the aqueous conversion of [Sc(C6H4O2)2(H2O)2]⁻ (distorted octahedral, singlet, ligand bound by 4 phenolic O) to [Sc(C6H4O2)2(H2O)3]⁻ (octahedral, singlet, ligand bound by 3 phenolic O), balanced by liquid water; ligand, in any protonation state: catecholate
functional: PBE0-D3(BJ)/SMD//B3LYP-D4 with no outer waters
remark: not checked against measurements
standard Gibbs energy change (ΔG°, 25 °C): 27.6 kJ/mol

aqueous conversion of [WF(OH)3(H2O)2] (distorted octahedral, triplet) to [WOF(OH)(H2O)3] (octahedral, singlet), water gained or lost referenced to the liquid
functional: ωB97M-V/SMD//B3LYP-D4 with no outer waters
remark: not checked against measurements
standard Gibbs energy change (ΔG°, 25 °C): 38.3 kJ/mol

aqueous conversion of [Au(C10H13N2O8)(OH)]⁻ (distorted square pyramidal, singlet, ligand bound by 2 amine N and 2 carboxyl O, protonated at carboxyl O) to [Au(C10H12N2O8)]⁻ (square planar, singlet, ligand bound by 2 amine N and 2 carboxyl O), balanced by liquid water; ligand, in any protonation state: ethylenediaminetetraacetate
functional: PBE0-D3(BJ)/SMD//B3LYP-D4 with no outer waters
remark: not checked against measurements
standard Gibbs energy change (ΔG°, 25 °C): -7.6 kJ/mol

the aqueous conversion of [Co(NH2OH)3(H2O)3]²⁺ (octahedral, quartet, ligand bound by 1 O on N and 2 amine N, protonated at O on N ×2 and amine N) to [Co(NH2OH)3(H2O)3]²⁺ (octahedral, quartet, ligand bound by 2 O on N and 1 amine N, protonated at O on N and amine N ×2), ligand, in any protonation state: hydroxylamine
functional: ωB97M-V/SMD//B3LYP-D4 with no outer waters
remark: not checked against measurements
standard Gibbs energy change (ΔG°, 25 °C): 7.7 kJ/mol

aqueous conversion of [Ca(NO3)(OH)(H2O)5] (distorted pentagonal bipyramidal, singlet, ligand bound by 1 O) to [Ca(NO3)(OH)(H2O)4] (capped trigonal prismatic, singlet, ligand bound by 2 O), balanced by liquid water; ligand, in any protonation state: nitrate
functional: ωB97M-V/SMD//B3LYP-D4 with no outer waters
remark: not checked against measurements
standard Gibbs energy change (ΔG°, 25 °C): 0.3 kJ/mol

aqueous conversion of [Co(C2H2N3)(C2H3N3)(H2O)4]⁺ (octahedral, quartet, ligand bound by 2 ring N, protonated at ring N) to [Co(C2H3N3)2(OH)(H2O)]⁺ (tetrahedral, quartet, ligand bound by 2 ring N, protonated at ring N ×2), balanced by liquid water; ligand, in any protonation state: 1,2,4-triazole
functional: PBE0-D3(BJ)/SMD//B3LYP-D4 with no outer waters
remark: not checked against measurements
standard Gibbs energy change (ΔG°, 25 °C): 11.0 kJ/mol

aqueous conversion of [Hg(NH2OH)(OH)(H2O)2]⁺ (distorted seesaw, singlet, ligand bound by 1 amine N, protonated at O on N) to [Hg(NH2OH)(OH)(H2O)]⁺ (T-shaped, singlet, ligand bound by 1 amine N, protonated at O on N), balanced by liquid water; ligand, in any protonation state: hydroxylamine
functional: ωB97M-V/SMD//B3LYP-D4 with no outer waters
remark: not checked against measurements
standard Gibbs energy change (ΔG°, 25 °C): -0.8 kJ/mol

aqueous conversion of [Ce(C2O4)(H2O)7]⁺ (capped square antiprismatic, doublet, ligand bound by 2 carboxyl O) to [Ce(C2O4)(H2O)5]⁺ (capped trigonal prismatic, doublet, ligand bound by 2 carboxyl O), balanced by liquid water; ligand, in any protonation state: oxalate
functional: PBE0-D3(BJ)/SMD//B3LYP-D4 with no outer waters
remark: not checked against measurements
standard Gibbs energy change (ΔG°, 25 °C): -6.9 kJ/mol